{"compound": "cubic K₂SiF₆", "space_group": "Fm3̄m, cubic", "method": "r²SCAN", "ε_inf": 1.89}